Q: What does r2SCAN + SOC give for p-type carriers in ScNbO4 (C2/m, no. 12) (remark: The holes are so heavy that they may hop rather than move in bands, which the calculation assumes)?
A: The thermopower S with 1e+18 carriers/cm³ at 600 K is 864 μV K⁻¹, the thermopower S with 1e+19 carriers/cm³ at 600 K is 666 μV K⁻¹, the thermopower S with 1e+20 carriers/cm³ at 600 K is 468 μV K⁻¹ and the thermopower S with 1e+21 carriers/cm³ at 600 K is 267 μV K⁻¹.

Q: What does HSE06 + SOC give for p-type carriers in pyrite-type PdSb2?
A: The thermopower S with 1e+18 carriers/cm³ at 600 K is 30 μV K⁻¹, the thermopower S with 1e+19 carriers/cm³ at 600 K is 30 μV K⁻¹, the thermopower S with 1e+20 carriers/cm³ at 600 K is 31 μV K⁻¹ and the thermopower S with 1e+21 carriers/cm³ at 600 K is 30 μV K⁻¹.

Q: What does HSE06 + SOC give for n-type carriers in Cu2ZnSiSe4 (I-4, no. 82)?
A: The thermopower S with 1e+18 carriers/cm³ at 600 K is -348 μV K⁻¹, the thermopower S with 1e+19 carriers/cm³ at 600 K is -168 μV K⁻¹ and the thermopower S with 1e+20 carriers/cm³ at 600 K is -79 μV K⁻¹.

Q: What does r2SCAN + SOC give for n-type carriers in NbPtGa (F-43m, no. 216) (remark: The undoped crystal's own electrons and holes change the coefficient by 10 μV/K or more up to 10¹⁸ per cm³ at 600 K and up to 10¹⁹ at 900 K, and the second set's often at heavier doping and lower temperature too. Those values hang on the gap, and on giving electrons and holes the same relaxation time. HSE06 gives these bands a gap of 0.92 eV)?
A: The thermopower S with 1e+18 carriers/cm³ at 600 K is -486 μV K⁻¹, the thermopower S with 1e+19 carriers/cm³ at 600 K is -312 μV K⁻¹, the thermopower S with 1e+20 carriers/cm³ at 600 K is -143 μV K⁻¹ and the thermopower S with 1e+21 carriers/cm³ at 600 K is -51 μV K⁻¹.

Q: What does r2SCAN + SOC give for n-type carriers in La5GaTe8 (I-4, no. 82) (remark: The undoped crystal's own electrons and holes change the coefficient by 10 μV/K or more up to 10¹⁸ per cm³ at 900 K, and the second set's often at heavier doping and lower temperature too. Those values hang on the gap, and on giving electrons and holes the same relaxation time. r2SCAN usually makes a gap too narrow. HSE06 gives these bands a gap of 1.38 eV)?
A: The thermopower S with 1e+18 carriers/cm³ at 600 K is -567 μV K⁻¹, the thermopower S with 1e+19 carriers/cm³ at 600 K is -373 μV K⁻¹, the thermopower S with 1e+20 carriers/cm³ at 600 K is -206 μV K⁻¹ and the thermopower S with 1e+21 carriers/cm³ at 600 K is -115 μV K⁻¹.

Task: estimate the r2SCAN + SOC result for electrons in BaSnTeO6 (P-31c).
Answer: thermopower S with 1e+18 carriers/cm³ at 600 K -487 μV K⁻¹, thermopower S with 1e+19 carriers/cm³ at 600 K -292 μV K⁻¹ and thermopower S with 1e+20 carriers/cm³ at 600 K -124 μV K⁻¹

Task: estimate the r2SCAN + SOC result for n-type carriers in CaMg2ZnF8 (Cmmm, no. 65).
Answer: thermopower S with 1e+18 carriers/cm³ at 600 K -509 μV K⁻¹, thermopower S with 1e+19 carriers/cm³ at 600 K -313 μV K⁻¹ and thermopower S with 1e+20 carriers/cm³ at 600 K -135 μV K⁻¹

Task: estimate the HSE06 + SOC result for p-type carriers in La3BiO4Se3 (Amm2, no. 38).
Answer: thermopower S with 1e+18 carriers/cm³ at 600 K 730 μV K⁻¹, thermopower S with 1e+19 carriers/cm³ at 600 K 532 μV K⁻¹, thermopower S with 1e+20 carriers/cm³ at 600 K 334 μV K⁻¹ and thermopower S with 1e+21 carriers/cm³ at 600 K 136 μV K⁻¹

Q: What does HSE06 + SOC give for holes in CuScAs2O7 (C2)?
A: The thermopower S with 1e+18 carriers/cm³ at 600 K is 795 μV K⁻¹, the thermopower S with 1e+19 carriers/cm³ at 600 K is 596 μV K⁻¹, the thermopower S with 1e+20 carriers/cm³ at 600 K is 398 μV K⁻¹ and the thermopower S with 1e+21 carriers/cm³ at 600 K is 197 μV K⁻¹.

Task: estimate the HSE06 + SOC result for electrons in ottemannite Sn2S3 (Pnma).
Answer: thermopower S with 1e+18 carriers/cm³ at 600 K -677 μV K⁻¹, thermopower S with 1e+19 carriers/cm³ at 600 K -478 μV K⁻¹, thermopower S with 1e+20 carriers/cm³ at 600 K -280 μV K⁻¹ and thermopower S with 1e+21 carriers/cm³ at 600 K -92 μV K⁻¹

Task: estimate the r2SCAN + SOC result for p-type carriers in spinel AgIn5S8 (remark: The undoped crystal's own electrons and holes change the coefficient by 10 μV/K or more up to 10¹⁹ per cm³ at 600 K and up to 10²⁰ at 900 K, and the second set's often at heavier doping and lower temperature too. Those values, of which some even have their sign reversed, hang on the gap, and on giving electrons and holes the same relaxation time. r2SCAN usually makes a gap too narrow. HSE06 gives these bands a gap of 0.95 eV).
Answer: thermopower S with 1e+18 carriers/cm³ at 600 K -204 μV K⁻¹, thermopower S with 1e+19 carriers/cm³ at 600 K 416 μV K⁻¹, thermopower S with 1e+20 carriers/cm³ at 600 K 398 μV K⁻¹ and thermopower S with 1e+21 carriers/cm³ at 600 K 200 μV K⁻¹

Task: estimate the r2SCAN + SOC result for p-type carriers in gamma-TeO2.
Answer: thermopower S with 1e+18 carriers/cm³ at 600 K 768 μV K⁻¹, thermopower S with 1e+19 carriers/cm³ at 600 K 570 μV K⁻¹, thermopower S with 1e+20 carriers/cm³ at 600 K 372 μV K⁻¹ and thermopower S with 1e+21 carriers/cm³ at 600 K 177 μV K⁻¹

Task: estimate the r2SCAN + SOC result for n-type carriers in BaCuGaF6 (C2, no. 5).
Answer: thermopower S with 1e+18 carriers/cm³ at 600 K -530 μV K⁻¹, thermopower S with 1e+19 carriers/cm³ at 600 K -334 μV K⁻¹ and thermopower S with 1e+20 carriers/cm³ at 600 K -152 μV K⁻¹

Q: What does HSE06 + SOC give for p-type carriers in ZnBe3Se4 (P-43m, no. 215)?
A: The thermopower S with 1e+18 carriers/cm³ at 600 K is 602 μV K⁻¹, the thermopower S with 1e+19 carriers/cm³ at 600 K is 405 μV K⁻¹, the thermopower S with 1e+20 carriers/cm³ at 600 K is 218 μV K⁻¹ and the thermopower S with 1e+21 carriers/cm³ at 600 K is 85 μV K⁻¹.

Q: What does HSE06 + SOC give for electrons in La3AgSnS7 (P63)?
A: The thermopower S with 1e+18 carriers/cm³ at 600 K is -654 μV K⁻¹, the thermopower S with 1e+19 carriers/cm³ at 600 K is -456 μV K⁻¹, the thermopower S with 1e+20 carriers/cm³ at 600 K is -264 μV K⁻¹ and the thermopower S with 1e+21 carriers/cm³ at 600 K is -96 μV K⁻¹.

Task: estimate the r2SCAN + SOC result for holes in LaNb3O9 (P21/m) (remark: The holes are so heavy that they may hop rather than move in bands, which the calculation assumes).
Answer: thermopower S with 1e+18 carriers/cm³ at 600 K 841 μV K⁻¹, thermopower S with 1e+19 carriers/cm³ at 600 K 642 μV K⁻¹, thermopower S with 1e+20 carriers/cm³ at 600 K 444 μV K⁻¹ and thermopower S with 1e+21 carriers/cm³ at 600 K 248 μV K⁻¹